DFT results

We ran r²SCAN on planar-constrained hexagonal h-AlN with 8.33% of the cations replaced by Mg and 8.33% by Hf (clamped to the wurtzite phase's (0001) plane at 0% biaxial strain, one quasi-random Al40Mg4Hf4N48 cell) (remark: not checked against measurements) and found that its energy relative to the wurtzite film is 328.9 meV per formula unit. We ran HSE06 on r2SCAN+rVV10 geometries on planar-constrained hexagonal h-GaN with 16.7% of the cations replaced by Mg and 16.7% by Zr (clamped to the wurtzite phase's (0001) plane at +2% biaxial strain, one quasi-random Ga32Mg8Zr8N48 cell) (remark: not checked against measurements) and found that its energy relative to the wurtzite film is 245.9 meV per formula unit.